Calculated properties

sulfur replacing one host atom in the outermost plane of the palladium (111) surface; RPBE on rescaled rev-vdW-DF2 geometries (remark: the same calculation in rev-vdW-DF2 missed its lab check on pure metals); ΔE for host + H<sub>2</sub>S(g) → host with S replacing one Pd + H<sub>2</sub>(g) + Pd(s): -0.47 eV; segregation energy ΔE<sub>seg</sub> referenced to a like site 4.5 Å beneath the surface (negative values favour this site): -0.93 eV
gas-phase dissociative electron attachment e⁻ + Ge(OH)(OiPr) → Ge(OH) + OiPr⁻; PBE0-D3(BJ)//ωB97X-D3(BJ) (remark: not checked against measurements); thermochemical threshold E<sub>th</sub>(0 K): 2.26 eV
short-circuited Ir/KNbO<sub>3</sub>/Ir heterostructure (tetragonal P4mm film, all layers (001)-oriented), 17 cation planes thick, ending in NbO2, fcc Ir strained to fit the film, abrupt single-domain model; HSE06 band edges on the r²SCAN+rVV10 line-up (remark: this method missed its lab check; sensitive to the k-mesh; carriers spilled into the film in r2SCAN+rVV10, so barriers and fields reflect a pinned band edge, not the interface); φ<sub>Bn</sub> at the interface where P points from the electrode into the film: 0.44 eV; n-type SBH (polarization into the interface): -0.31 eV; depth of the valence-band maximum below the electrode Fermi level (P away from the interface): 2.47 eV; hole Schottky barrier height with polarization pointing toward the interface: 3.21 eV
reaction Pt(C<sub>2</sub>H<sub>4</sub>)(CO)<sub>3</sub>(g) → Pt(CO)<sub>3</sub>(g) + C<sub>2</sub>H<sub>4</sub>(g); ωB97M-V//ωB97X-D3(BJ) (remark: not checked against measurements); BDE at 0 K: 0.34 eV
amorphous In-Ga-Zn-O (In:Ga:Zn = 1:3:2), Ga atom (neighbours O at 1.87, 1.88 and 1.89 Å; nearest metal Zn at 2.69 Å; 1.77 Å from the defect) with the most spin in its sphere at an O vacancy (charge +1; the missing O was bonded to 2 Ga and 2 Zn; nearest metals Zn at 1.4 Å, Ga at 1.8 Å, Zn at 2.3 Å, Ga at 2.3 Å and Ga at 3.4 Å); HSE06 on r²SCAN geometries (remark: not checked against measurements; a learned potential made the glass; this method's Ga and In couplings were 30 to 70% too small in two measured radicals; the isotropic part lacks core polarization; this form is never the stable one in HSE06); isotropic hyperfine coupling a<sub>iso</sub> of gallium-69: 2352 MHz; smallest-magnitude principal value of the ⁶⁹Ga hyperfine tensor: 2275 MHz; principal ⁶⁹Ga hyperfine coupling constant of intermediate magnitude: 2280 MHz; largest-magnitude principal value of the ⁶⁹Ga hyperfine tensor: 2502 MHz
a-HfO<sub>2</sub> with an OH site density of 6.7 sites/nm², dichlorobis(cyclopentadienyl)hafnium adsorbed on a full inhibitor layer of (dimethylamino)trimethylsilane (bound by SiMe3(NMe2) + H* → SiC3H9* + C2H7N; 2.5 per nm²), less one molecule per cell,, 1.19 nm² cell, gas at 10 Pa; transition-state theory on rev-vdW-DF2//r²SCAN+rVV10 (remark: not checked against measurements; one patch of a glass that a learned potential made; with estimated vibrations); log10 θ<sub>eq</sub> of the intact molecule at 250 °C, neglecting reactions: -5.6
the aqueous cleavage of the Sn-O bond of Sn(OH)3-OIn(OH)2(H2O) (a cluster model of an oxide of In, Ga, Zn or Sn, such as IGZO or ITO) by H2O2 (keeping its O-O bond), 3 further explicit waters, etchant at 1 mol/L, a path on which the metal first binds the new group; LC-ωPBE-D3(BJ)/SMD//B3LYP-D4 (remark: this method missed its lab check; includes the metal's uptake of water; the metal may hold too few waters; forms with a further bridge, which can be much lower, were left out); ΔG of the reactant complex vs. separated reactants (25 °C): -67.9 kJ mol⁻¹; G(TS1) − G(separated reactants) for Sn–O formation at 25 °C: -54.8 kJ mol⁻¹; free-energy difference at 25 °C (first intermediate, with the bond intact and a non-water entering group attached to the metal, minus separated reactants): -82.7 kJ mol⁻¹; Gibbs free energy of the second intermediate (bond intact, new non-water ligand on the metal) relative to the separated reactants at 25 °C: -85.5 kJ mol⁻¹; Gibbs energy ΔG of the Sn–O bond-breaking transition state TS3 at 25 °C referenced to infinitely separated reactants: -39.8 kJ mol⁻¹; relative Gibbs energy of the post-reaction complex (25 °C, separated reactants as zero): -42.1 kJ mol⁻¹
monoclinic gallium(III) oxide, Cl at the O position, threefold (two octahedral Ga neighbors) O site, charge +1; HSE; nearest-neighbor Cl–Ga distance: 2.27 Å; k<sub>stretch</sub>(Cl–Ga) for the nearest Ga: 5.4 eV/Å²; d(Cl–Ga) for the 2nd–3rd nearest Ga atoms: 2.38 Å; bond-stretching force constant between chlorine and each of its 2nd to 3rd closest gallium atoms: 3.1 eV/Å²